According to optB88-vdW//r2SCAN+rVV10, the reaction O-H* + MoO2Cl2 → O-MoO2Cl* + HCl at a full inhibitor layer of bis(dimethylamino)dimethylsilane (bound by SiMe2(NMe2)2 + H* → SiC4H12N* + C2H7N; 1.7 per nm²) on amorphous HfO2 with 6.7 OH per nm² (1.19 nm² cell) (remark: not checked against measurements; a structure isn't fully relaxed; one patch of a glass that a learned potential made) has a final-state energy with products adsorbed, relative to reactants at infinite separation of -0.96 eV.
According to transition-state theory on optB88-vdW//r2SCAN+rVV10, the reaction Ru(acac)2(CO)2 → C12H13O6Ru* + H* (by C-H scission, with the H going to the surface's N; Ru(acac)2(CO)2 = bis(acetylacetonato)dicarbonylruthenium) at a full inhibitor layer of bis(dimethylamino)dimethylsilane (bound by SiMe2(NMe2)2 → SiC4H12N* + C2H6N*; 1.1 per nm²) on clean (100)-oriented TiN surface (10 Pa gas pressure, 1.78 nm² cell) (remark: not checked against measurements; with estimated vibrations) has a lg(k/s⁻¹) for the reaction starting from the adsorbed state, 250 °C of -2.2.